Compound, Symmetry, System, Method, Remark, Result, measured
Ba4 P2 S1, "Fd-3m, #227", -, DFT-r2SCAN, doubtful, hole mass (harmonic mean over directions) 1.953 m_e, -
Au3TaTe4, P-42m, -1% biaxial strain in the (001) plane, r²SCAN-L, -, density of states within about 0.2 eV of the Fermi level 0.083 states/eV per atom, -
Au1 Cr2 Se4, "Fd-3m, #227", -, N12, -, volume 20.4 Å³ per atom, -
Cl3 Co1 Li1, "Cmc2_1, #36", spins ferromagnetic, r²SCAN+rVV10, -, net magnetic moment 0.60 μB per atom, -
Ca1 Pb4 S5, "I4/m, #87", -, PET-OMat-S (machine-learned potential), without LO-TO splitting, highest zone-center phonon frequency 211 cm⁻¹, -
In6N4PAs, P3m1, "+2% biaxial strain in the (0001) plane, other dimensions held", DFT-r2SCAN, doubtful, energy relative to the unstrained cell 9.266 meV/atom, -
Co1 F6 Sn1, "I4/m, #87", no spin, vdW-DF-cx, -, density of states within about 0.4 eV of the Fermi level 0.607 states/eV per atom, -
Pu1 Rh2 Si2, "I4/mmm, #139", +1% biaxial strain in the (100) plane, MACE-MPA-0 (machine-learned potential), not the ground state, "energy relative to the unstrained cell 2.111 meV/atom; mean in-plane stress, positive in tension 1.975 GPa", -
SrGe5Te6, C2/m, -, LAK, doubtful: it includes the strain energy of another functional's geometry, formation energy -0.14 eV per atom, -
GeBiTe3, R-3, on the lattice of GeSbTe3, B1WC, -, calculated smallest direct gap 0.724 eV, -
GeBi2S2Te2, Imm2, at 2 GPa, r²SCAN+rVV10+SOC, -, volume 28.5 Å³ per atom, -
orthorhombic tridymite (silica), "C222_1, #20", "+2.4% biaxial strain in the (010) plane, other dimensions held", HSE06+BSE, -, binding energy of the lowest direct exciton 1.409 eV; refractive index at 589 nm with excitons 1.519, "unstrained SiO2 (quartz, P3121): refractive index 1.543 (single crystal, at 755 nm); unstrained SiO2 (α-quartz, P3121): exciton binding energy 0.6 eV (single crystal, approximate, absorption edge minus first exciton peak)"
Ag1 In4 Ta5, "P4/mmm, #123", at 4 GPa, DFT-PBEsol, -, density of states within about 0.2 eV of the Fermi level 0.557 states/eV per atom, -
Pt6 Ta7, "R-3m, #166", -, DFT-PBEsol, -, formation energy -0.51 eV per atom, -
CaPb2O5, P-1, -, SevenNet-0 (machine-learned potential), -, shear modulus (Hill average) 33.24 GPa; Young's modulus (Hill average) 89.14 GPa; Poisson's ratio (Hill average) 0.341; longitudinal speed of sound in a polycrystal 4.361 km/s; transverse speed of sound in a polycrystal 2.143 km/s; elastic Debye temperature 288.4 K, -
Mg1 Mo3, "Pm-3n, #223", -, HISS, -, density of states within about 0.2 eV of the Fermi level 0.640 states/eV per atom; elastic constant C11 414.0 GPa; elastic constant C12 125.0 GPa, -
C1 Ge2 Si1, "R-3m, #166", at 1.5 GPa, rev-vdW-DF2, -, density of states within about 0.2 eV of the Fermi level 0.239 states/eV per atom, -
IrPtCu2Al2, Fmm2, -, BLYP, -, density of states within about 0.2 eV of the Fermi level 0.488 states/eV per atom, -
VRh, P4/mmm, -, PBEsol+DMFT, -, largest lasting moment of a d shell in the paramagnet 0.389 μB; largest instantaneous moment of a d shell 1.922 μB; mass enhancement of the quasiparticles 1.371, -
Cs1 H8 Pd2 Rb3, "P-4, #81", at 4 GPa, DFT-PBEsol, -, mean electron effective mass 1.10 electron masses, -
CsCl-type plutonium monosulfide, -, -, SOGGA, -, formation energy -1.67 eV per atom, PuS (Fm-3m): formation enthalpy -105 kcal/mol (298 K)
F2 O6 P2 Pb1, "P-3, #147", -, DD-r²SCANH, -, calculated band gap 6.25 eV, -
Ni1 O6 Sr2 Ta1, "Fm-3m, #225", -, WC, -, density of states within about 0.2 eV of the Fermi level 0.150 states/eV per atom; spin polarisation near the Fermi level 99.32 %; largest spin moment on one atom 0.828 μB, -
Al1 Co2 Nb1 Ru4, "Pmm2, #25", -, SevenNet-0 (machine-learned potential), doubtful: it relaxed to a cell whose proportions differ from the given one's by over 8%, bulk modulus 215 GPa, -
Ir2 Ni2 Ru3, "R-3m, #166", -, DFT (LDA), -, density of states within about 0.2 eV of the Fermi level 1.291 states/eV per atom, -
ScCd3AlO6, R3m, -, DFT (LDA), -, mean electron effective mass 0.24 electron masses, -
Bi1 In1 O1 S2, "P4/nmm, #129", -, rev-vdW-DF2, -, mean electron effective mass 0.33 electron masses, -
Heusler MnCo2Si, -, +1% biaxial strain in the (111) plane, DFT-HSE06, -, density of states within about 0.2 eV of the Fermi level 0.218 states/eV per atom; spin polarisation near the Fermi level 56.20 %; largest spin moment on one atom 3.459 μB, "unstrained MnCo2Si (L21, Fm-3m): ordered moment 3.6 μB (for Mn)"
Mg2Sc2Pt3, R-3m, -, PET-OMAD-S (machine-learned potential), -, volume 18.3 Å³ per atom, -
Ir6 Ni1 Ru1, "P4/mmm, #123", -, DFT-HSE06, -, density of states within about 0.2 eV of the Fermi level 0.709 states/eV per atom, -
Cd2SSe, R-3m, +3% shear strain between [1-100] and [11-20], DFT-HSE06, -, calculated smallest direct gap 0.721 eV; energy relative to the unstrained cell 2.112 meV/atom; shear stress 1.039 GPa, -
LaIrAg, Imma, on the lattice of LaIrCu, DFT-HSE06, -, density of states within about 0.2 eV of the Fermi level 0.264 states/eV per atom, -